DFT results

- amorphous InGaZnO4 (cooled at 3 K/ps), O atom (bonded to 3 In and 1 Zn; 3.84 Å from the defect) at interstitial H (charge +1; as a hydroxyl; nearest metals Ga at 2.3 Å, Ga at 2.7 Å, In at 2.8 Å, Zn at 2.9 Å and In at 3.0 Å): r2SCAN (remark: not checked against measurements; a learned potential made the glass; includes a lasting rearrangement of the glass; without the cell's charged background, about 0.2 eV higher per unit of positive charge; with the core hole its sign may differ) O 1s binding energy shift in the initial-state approximation, relative to the O mean in the pristine film 0.17 eV, initial-state O 1s core-level shift (CLS) from the same atom's binding energy in the pristine structure 0.33 eV